DFT results

[GGA-PBE] InGaS3 (R3c), (11-20) surface, 12.7 Å film: electron affinity = 5.13 eV
[optB88-vdW] trigonal Al2Cu (P-3m1, trigonal), (0001) surface plane, 12.4 Å film: vacuum work function = 4.39 eV
[GGA-PBEsol] VCo3 (I4/mmm): net spin moment = 0.50 μB per atom
[HSE] cubic GeRu (Pm-3m, cubic), (110) surface plane, 4.2 Å film (remark: doubtful: the k-mesh, or the interpolation on it, may be too coarse): vacuum work function = 4.88 eV
[GGA-PBE] trigonal ordered AlP0.5As0.5 (P3m1, trigonal), (11-20) surface plane, 6.0 Å film: ionization potential (IP) = 5.56 eV
[GGA-PBE] Cu (Fm-3m): D(E) averaged from about 0.2 eV below to about 0.2 eV above EF = 0.298 states/eV per atom, average electron speed at the Fermi level = 10.91 10⁵ m/s
[GGA-PBE] Zr3NbC4 (R-3m), neutral C vacancy (next to 3 Nb and 3 Zr), 32-atom cell: average displacement of first-nearest-neighbor atoms away from the defect site = 0.081 Å, largest host-atom relaxation distance = 0.107 Å
[GGA-PBE] Co2Si-type GeNi2, (100) surface plane, 7.7 Å film: specific surface energy = 1.24 J m-2
[GGA-PBE] cubic Ni (Fm-3m, cubic), neutral Ni_i defect, 27-atom cell (remark: doubtful: the average over energy may be far from the value at the Fermi level itself, and can even change the other way): near-EF spin polarization = -62.39 %
[MACE-MPA-0 (machine-learned potential)] orthorhombic Al2BaCaGa6 (C222, orthorhombic): bulk modulus = 43 GPa
[DFT-LDA] cubic KPb2 (Fd-3m, cubic): computed energy gap = 0.00 eV
[GGA-PBEsol] Ta2NbSi6 (C222): lattice parameter a = 4.765 Å, unit-cell edge length b = 8.257 Å, c-axis lattice parameter = 6.559 Å, density = 8.022 g/cm³, ⟨dNN⟩ = 2.566 Å, shortest interatomic distance d_min = 2.550 Å
[mBJ] monoclinic AlB3Ga2N6 (Cm, monoclinic) (remark: doubtful): electron effective mass m* = 0.47 m_e
[PET-OMat-S+D3(BJ) (machine-learned potential)] Hg3SeTe2 (I-4m2): volume = 33.3 Å3/atom
[GGA-PBE] monoclinic GeNiPtSi (P21/m, monoclinic), (010) surface plane, 7.1 Å film: specific surface energy = 1.41 J m-2
[r²SCAN] cubic BaO6SrTiZr (F-43m, cubic): hole effective mass mh* harmonically averaged over directions = 1.244 m_e